a-SiO2 functionalized with OH at 4.1 groups/nm², O atom (in a molecule with no bond to the surface; bonded to 2 H; accepting an H bond from O, donating an H bond to O) of intact adsorbed H2O, adsorbed at a surface density of 0.69 × 10¹⁴ per cm² / r²SCAN ΔSCF on r²SCAN+rVV10 geometries (remark: its lab check passed, but had no case like this; one small patch, and a learned potential made the glass; the surface is metastable, as it has a lower form) / O 1s binding energy (referenced to the vacuum level of the adsorbate-free surface, calibrated to one measured line) 539.18 eV / ΔBE(O 1s) vs. the substrate peak 0.97 eV / initial-state contribution to the O 1s core-level shift relative to the substrate peak -0.10 eV / screening component of the substrate-referenced oxygen 1s binding-energy shift 1.07 eV